DFT results

We ran r2SCAN + transition-state theory with r2SCAN vibrations on palladium silicide (space group P-62m) (ideal stoichiometry) (remark: this method missed its lab check on diffusion in compounds; the vibrations may not be converged with the k-points; the crystal distorts easily, so it may depend on the cell; may be far off, as the crystal is nearly unstable; a lower path may exist) and found that its log10[D_f.u. (cm² s⁻¹)] for net mass transport, not tracer diffusion, at 100 °C, ∥ c is -27.3, its log10[D_f.u. (cm² s⁻¹)] for net mass transport, not tracer diffusion, at 300 °C, ∥ c is -19.1, its log10[D_f.u. (cm² s⁻¹)] for net mass transport, not tracer diffusion, at 400 °C, ∥ c is -16.9 and its c-axis Arrhenius prefactor of the net-transport diffusivity of formula units, non-tracer is 7e-05 cm²/s.